{"compound": "Si", "space_group": "Fd-3m", "system": "As substituting for Si at an extrinsic stacking fault (ESF) on (111), q = 0, including its carrier, as in heavily doped material", "method": "PBEsol on rescaled r²SCAN geometries (VASP)", "remark": "not checked against measurements", "segregation energy (on the site nearest the fault plane, negative if bound) [eV]": 0.010, "segregation energy (on the lowest site near the fault, negative if bound) [eV]": -0.008}